Computed values

r²SCAN+D4 run on (SOCl₂)₂(Cl₂) (C2/m) finished: formation enthalpy = -0.57 eV/atom
HSE06 run on Y₃SbSe₆ (P2₁/m) finished: calculated smallest direct gap = 2.10 eV
r²SCAN+rVV10 run on CuGaSiSe₄ (I4̄) finished: shear elastic modulus = 29.5 GPa, Young's modulus of elasticity = 74.8 GPa
r2SCAN run on ordered K₀.₅Li₀.₅CdBi (Amm2) finished: net spin moment = 0.00 μB per atom
PBEsol+DMFT at 600 K with a fixed double counting, paramagnetic run on cobalt blue (CoAl₂O₄), double counting: fixed, kelvin: 600 finished: DMFT long-time local moment along one axis in the paramagnetic state, maximum over sites = 2.8 μB, maximum DMFT instantaneous local moment √⟨m_z²⟩ = 2.84 μB
r2SCAN run on calcium lanthanum aluminum silicide (Ca₂LaAl₃Si₃) (P6̄2m) finished: formation enthalpy = -0.54 eV/atom
r²SCAN+rVV10 run on zinc zirconium telluride (ZnZrTe) (P3̄m1) finished: volume = 24.7 Å3/atom
HSE06 run on lithium magnesium aluminum fluoride (LiMgAlF₆) (P4₂nm) finished: net spin moment = 0.00 μB per atom